Calculations on the band of the antisymmetric Si-O stretch of O bonded to two Si (one mode per cell) at the reacting site after the step O-H* + SiMe3(NEt2) → O-SiMe2(NEt2)* + CH4 on hydroxylated α-cristobalite SiO2(101) (single silanols, 4.9 OH/nm²) (cell covering 1.6 square nanometres) with r²SCAN+rVV10 (remark: such values missed their lab check in r2SCAN+rVV10; the product may have lower forms) yield a harmonic frequency ω of 1111 1/cm and a harmonic frequency ω of the deuterated analog (D for H) of 1111 1/cm.